InGaZnO₄ in a low-density amorphous state at 5.24 g/cm³, O atom (bonded to 2 In and 2 Zn; 3.98 Å from the defect) at an O vacancy holding one H (charge -1; as H on metal; the missing O was bonded to 1 In, 2 Ga and 1 Zn; nearest metals Zn at 1.6 Å, In at 2.0 Å, Ga at 2.3 Å, In at 3.2 Å and Ga at 3.4 Å) by r²SCAN (remark: such values missed their lab check; a learned potential made the glass; it may ionize in a larger cell; metals trap two of the electrons, and in HSE06 such forms are almost never as stable as charge +1) => quadrupole coupling C_Q of ¹⁷O 3.16 MHz, field-gradient asymmetry η 0.81
amorphous oxide of In and Zn in the atomic ratio 1:2, O atom (bonded to 1 In and 3 Zn at 1.96 to 2.15 Å), defect-free, quenched sample 1 by r²SCAN (remark: such values missed their lab check; a learned potential made the glass) => quadrupole coupling C_Q of ¹⁷O -1.33 MHz, field-gradient asymmetry η 0.20
a-InGaZnO (In:Ga:Zn = 2:2:1), O atom (bonded to 3 In and 1 Zn at 2.06 to 2.19 Å), defect-free, quenched sample 5 by r2SCAN with semicore states (remark: such values missed their lab check; a learned potential made the glass; the sign means little, as η is near 1) => quadrupole coupling C_Q of ¹⁷O -2.64 MHz
amorphous In-Ga-Zn oxide (In:Ga:Zn = 3:1:2), O atom (bonded to 1 In and 3 Zn at 1.99 to 2.08 Å), defect-free, quenched sample 6 by LAK on r2SCAN geometries (remark: such values missed their lab check; a learned potential made the glass; the sign means little, as η is near 1) => quadrupole coupling C_Q of ¹⁷O 2.27 MHz
amorphous In-Zn oxide (In:Zn = 1:5), O atom (bonded to 4 Zn; 3.19 Å from the defect) at interstitial H (charge +1; as a hydroxyl; nearest metals Zn at 2.5 Å, Zn at 2.5 Å, Zn at 2.6 Å, Zn at 2.7 Å and Zn at 2.8 Å) by HSE06 on r2SCAN geometries (remark: such values missed their lab check; a learned potential made the glass; includes a lasting rearrangement of the glass) => quadrupole coupling C_Q of ¹⁷O 3.40 MHz
a-InGaZnO (In:Ga:Zn = 1:4:1), O atom (bonded to 1 In and 2 Ga; 3.16 Å from the defect) at an O vacancy holding one H (charge +1; as H on metal; the missing O was bonded to 3 Ga; nearest metals Ga at 1.8 Å, Ga at 2.0 Å, Ga at 2.2 Å, Ga at 3.1 Å and Zn at 3.1 Å) by HSE06 on r2SCAN geometries (remark: such values missed their lab check; a learned potential made the glass) => quadrupole coupling C_Q of ¹⁷O 6.06 MHz
amorphous oxide of In and Zn in the atomic ratio 1:3, O atom (bonded to 1 In and 3 Zn; 3.32 Å from the defect) at interstitial H (charge -1; as a hydroxyl; nearest metals Zn at 2.2 Å, Zn at 2.4 Å, Zn at 2.4 Å, In at 2.6 Å and Zn at 2.7 Å) by LAK on r2SCAN geometries (remark: such values missed their lab check; a learned potential made the glass; it may ionize in a larger cell; metals trap two of the electrons, and in HSE06 such forms are almost never as stable as charge +1; includes a lasting rearrangement of the glass) => quadrupole coupling C_Q of ¹⁷O 2.06 MHz
a-InGaZnO (In:Ga:Zn = 10:1:1), O atom (of a hydroxyl; neighbours In at 2.11 Å (which has 6 O), In at 2.13 Å (6 O); H at 0.973 Å; 0.97 Å from the defect) at interstitial H (charge +1; as a hydroxyl; nearest metals In at 2.6 Å, In at 2.6 Å, Ga at 2.7 Å, In at 3.1 Å and Zn at 3.2 Å) by LAK on r2SCAN geometries (remark: such values missed their lab check; a learned potential made the glass) => quadrupole coupling C_Q of ¹⁷O -6.99 MHz, field-gradient asymmetry η 0.52
amorphous oxide of In and Ga in the atomic ratio 1:2, O atom (bonded to 1 In and 2 Ga; 2.76 Å from the defect) at interstitial H (charge -1; as H on metal; nearest metals Ga at 1.5 Å, In at 3.0 Å, In at 3.0 Å, Ga at 3.1 Å and Ga at 3.2 Å) by HSE06 on r2SCAN geometries (remark: such values missed their lab check; a learned potential made the glass; usually not the lowest form at this charge) => quadrupole coupling C_Q of ¹⁷O 4.72 MHz
amorphous oxide of In and Ga in the atomic ratio 2:1, O atom (of a hydroxyl; neighbours Ga at 1.92 Å (which has 5 O), In at 2.11 Å (6 O); H at 0.967 Å; 0.97 Å from the defect) at interstitial H (charge -1; as a hydroxyl; nearest metals Ga at 2.4 Å, In at 2.6 Å, In at 2.6 Å, Ga at 2.8 Å and In at 2.9 Å) by r²SCAN (remark: such values missed their lab check; a learned potential made the glass; metals trap two of the electrons, and in HSE06 such forms are almost never as stable as charge +1) => quadrupole coupling C_Q of ¹⁷O -6.82 MHz, field-gradient asymmetry η 0.79
a-InGaZnO (In:Ga:Zn = 1:3:2), O atom (bonded to 1 Ga and 2 Zn at 1.87 to 1.91 Å), defect-free, quenched sample 5 by r²SCAN (remark: such values missed their lab check; a learned potential made the glass) => quadrupole coupling C_Q of ¹⁷O 4.84 MHz, field-gradient asymmetry η 0.23
amorphous oxide of In and Ga in the atomic ratio 1:1, O atom (bonded to 3 Ga; 3.85 Å from the defect) at interstitial H (charge -1; as H on metal; nearest metals Ga at 1.7 Å, Ga at 2.2 Å, In at 2.3 Å, In at 2.9 Å and Ga at 3.1 Å) by HSE06 on r2SCAN geometries (remark: such values missed their lab check; a learned potential made the glass; usually not the lowest form at this charge; includes a lasting rearrangement of the glass) => quadrupole coupling C_Q of ¹⁷O 5.14 MHz
a-InGaZnO (In:Ga:Zn = 1:1:2), O atom (bonded to 2 In and 2 Zn; to 1 In and 2 Zn without the defect; 3.10 Å from the defect) at an O vacancy holding one H (charge +1; as H on metal; the missing O was bonded to 1 In, 1 Ga and 2 Zn; nearest metals Zn at 1.9 Å, Ga at 1.9 Å, In at 2.2 Å, Zn at 2.4 Å and In at 3.4 Å) by r²SCAN (remark: such values missed their lab check; a learned potential made the glass) => quadrupole coupling C_Q of ¹⁷O -2.30 MHz, field-gradient asymmetry η 0.53
a-InGaZnO (In:Ga:Zn = 4:1:1), O atom (bonded to 1 In and 3 Zn at 1.93 to 2.16 Å), defect-free, quenched sample 1 by r2SCAN with semicore states (remark: such values missed their lab check; a learned potential made the glass) => quadrupole coupling C_Q of ¹⁷O 2.82 MHz
amorphous Ga₂O₃, O atom (bonded to 3 Ga at 1.85 to 1.92 Å), defect-free, quenched sample 1 by LAK on r2SCAN geometries (remark: such values missed their lab check; a learned potential made the glass) => quadrupole coupling C_Q of ¹⁷O 4.63 MHz
a-InGaZnO (In:Ga:Zn = 5:1:6), O atom (bonded to 2 In and 2 Zn; 3.75 Å from the defect) at an O vacancy (charge 0; the missing O was bonded to 1 In and 3 Zn; nearest metals In at 1.5 Å, Zn at 1.8 Å, Zn at 1.9 Å, Zn at 2.6 Å and Zn at 3.0 Å) by r²SCAN (remark: such values missed their lab check; a learned potential made the glass) => quadrupole coupling C_Q of ¹⁷O -2.19 MHz, field-gradient asymmetry η 0.49
a-InGaZnO (In:Ga:Zn = 1:3:6), O atom (bonded to 1 In, 1 Ga and 1 Zn; 3.53 Å from the defect) at an O vacancy holding one H (charge +1; as H on metal; the missing O was bonded to 1 In, 1 Ga and 1 Zn; nearest metals Ga at 2.0 Å, Zn at 2.3 Å, In at 2.7 Å, Zn at 3.3 Å and Zn at 3.5 Å) by HSE06 on r2SCAN geometries (remark: such values missed their lab check; a learned potential made the glass; includes a lasting rearrangement of the glass) => quadrupole coupling C_Q of ¹⁷O 5.40 MHz
a-InGaZnO (In:Ga:Zn = 3:1:1), O atom (bonded to 4 In at 2.14 to 2.27 Å), defect-free, quenched sample 2 by LAK on r2SCAN geometries (remark: such values missed their lab check; a learned potential made the glass) => quadrupole coupling C_Q of ¹⁷O 2.82 MHz
amorphous oxide of In and Zn in the atomic ratio 1:1, O atom (bonded to 1 In and 2 Zn at 1.96 to 2.03 Å), defect-free, quenched sample 1 by r²SCAN (remark: such values missed their lab check; a learned potential made the glass; the sign means little, as η is near 1) => quadrupole coupling C_Q of ¹⁷O 2.92 MHz, field-gradient asymmetry η 0.93
a-InGaZnO (In:Ga:Zn = 2:1:1), O atom (bonded to 2 In and 1 Ga; 3.59 Å from the defect) at an O vacancy (charge 0; the missing O was bonded to 4 In; nearest metals In at 1.9 Å, In at 2.2 Å, In at 2.6 Å, In at 2.7 Å and Zn at 3.2 Å) by HSE06 on r2SCAN geometries (remark: such values missed their lab check; a learned potential made the glass) => quadrupole coupling C_Q of ¹⁷O 6.05 MHz
a-InGaZnO (In:Ga:Zn = 3:2:1), O atom (neighbours Ga at 1.87 Å (which has 4 O), Ga at 1.92 Å (4 O), Ga at 1.92 Å (4 O); 2.65 Å from the defect) at an O vacancy holding one H (charge +1; as H on metal; the missing O was bonded to 2 In and 2 Ga; nearest metals Ga at 2.1 Å, In at 2.2 Å, In at 2.2 Å, Ga at 2.4 Å and In at 3.5 Å) by LAK on r2SCAN geometries (remark: such values missed their lab check; a learned potential made the glass) => quadrupole coupling C_Q of ¹⁷O 4.60 MHz, field-gradient asymmetry η 0.10
amorphous oxide of In and Ga in the atomic ratio 3:1, O atom (bonded to 2 In and 1 Ga; 2.69 Å from the defect) at an O vacancy (charge +2; the missing O was bonded to 3 In and 1 Ga; nearest metals In at 2.4 Å, In at 2.4 Å, In at 2.7 Å, Ga at 3.0 Å and Ga at 3.5 Å) by HSE06 on r2SCAN geometries (remark: such values missed their lab check; a learned potential made the glass; includes a lasting rearrangement of the glass) => quadrupole coupling C_Q of ¹⁷O 5.68 MHz
amorphous oxide of In and Ga in the atomic ratio 1:5, O atom (bonded to 2 In and 2 Ga; 3.66 Å from the defect) at an O vacancy (charge +2; the missing O was bonded to 3 Ga; nearest metals Ga at 2.0 Å, Ga at 2.1 Å, Ga at 2.5 Å, In at 3.0 Å and Ga at 3.3 Å) by HSE06 on r2SCAN geometries (remark: such values missed their lab check; a learned potential made the glass) => quadrupole coupling C_Q of ¹⁷O 2.02 MHz
amorphous oxide of Ga and Zn in the atomic ratio 1:5, O atom (bonded to 1 Ga and 2 Zn; 3.79 Å from the defect) at an O vacancy holding two H (charge 0; as two H on metals; the missing O was bonded to 4 Zn; nearest metals Zn at 1.7 Å, Zn at 1.8 Å, Zn at 2.8 Å, Zn at 2.9 Å and Zn at 3.7 Å) by HSE06 on r2SCAN geometries (remark: such values missed their lab check; a learned potential made the glass) => quadrupole coupling C_Q of ¹⁷O 5.77 MHz
amorphous oxide of In and Zn in the atomic ratio 2:1, O atom (bonded to 1 In and 3 Zn; 2.62 Å from the defect) at an O vacancy holding one H (charge -1; as H on metal; the missing O was bonded to 3 In and 1 Zn; nearest metals Zn at 1.8 Å, In at 1.8 Å, In at 2.2 Å, Zn at 2.9 Å and In at 3.2 Å) by HSE06 on r2SCAN geometries (remark: such values missed their lab check; a learned potential made the glass; it may ionize in a larger cell; metals trap two of the electrons, and in HSE06 such forms are almost never as stable as charge +1; the sign means little, as η is near 1) => quadrupole coupling C_Q of ¹⁷O -2.10 MHz
a-InGaZnO (In:Ga:Zn = 4:2:3), O atom (bonded to 2 In, 1 Ga and 1 Zn; 3.25 Å from the defect) at an O vacancy holding one H (charge -1; as H on metal; the missing O was bonded to 1 In, 1 Ga and 2 Zn; nearest metals Zn at 1.6 Å, In at 2.0 Å, In at 2.2 Å, Zn at 2.3 Å and Ga at 3.0 Å) by r²SCAN (remark: such values missed their lab check; a learned potential made the glass; it may ionize in a larger cell; metals trap two of the electrons, and in HSE06 such forms are almost never as stable as charge +1) => quadrupole coupling C_Q of ¹⁷O -2.81 MHz, field-gradient asymmetry η 0.66
amorphous In-Ga-Zn oxide (In:Ga:Zn = 1:2:1), O atom (bonded to 1 In, 1 Ga and 1 Zn at 1.87 to 2.03 Å), defect-free, quenched sample 3 by r2SCAN with semicore states (remark: such values missed their lab check; a learned potential made the glass) => quadrupole coupling C_Q of ¹⁷O 4.64 MHz
amorphous oxide of Ga and Zn in the atomic ratio 1:2, O atom (bonded to 2 Ga and 1 Zn; 3.63 Å from the defect) at an O vacancy (charge +2; the missing O was bonded to 2 Ga and 2 Zn; nearest metals Ga at 2.1 Å, Zn at 2.4 Å, Zn at 2.8 Å, Ga at 3.0 Å and Zn at 3.4 Å) by LAK on r2SCAN geometries (remark: such values missed their lab check; a learned potential made the glass; includes a lasting rearrangement of the glass) => quadrupole coupling C_Q of ¹⁷O 3.92 MHz
amorphous In2O3, O atom (bonded to 4 In; 3.91 Å from the defect) at interstitial H (charge -1; as a hydroxyl; nearest metals In at 2.6 Å, In at 2.7 Å, In at 2.8 Å, In at 2.8 Å and In at 3.1 Å) by r²SCAN (remark: such values missed their lab check; a learned potential made the glass; it may ionize in a larger cell; metals trap two of the electrons, and in HSE06 such forms are almost never as stable as charge +1; includes a lasting rearrangement of the glass) => quadrupole coupling C_Q of ¹⁷O -1.29 MHz, field-gradient asymmetry η 0.08
amorphous Ga-Zn oxide (Ga:Zn = 5:1), O atom (bonded to 3 Ga; 2.87 Å from the defect) at an O vacancy (charge +2; the missing O was bonded to 3 Ga and 1 Zn; nearest metals Ga at 1.9 Å, Zn at 2.4 Å, Ga at 2.4 Å, Ga at 2.5 Å and Ga at 3.2 Å) by HSE06 on r2SCAN geometries (remark: such values missed their lab check; a learned potential made the glass) => quadrupole coupling C_Q of ¹⁷O 4.72 MHz